According to r2SCAN+rVV10, a parallel MgBr<sub>2</sub> homobilayer with the stacking sequence AbC BcA (anion positions in capital letters, lowest atomic plane first) has a d<sub>int</sub> (distance between the layers' facing atomic planes) of 3.311 Å, an interlayer shear phonon frequency with the layers treated as rigid of 14.1 cm^-1 and an ω<sub>LBM</sub> (rigid layers) of 30.7 cm^-1.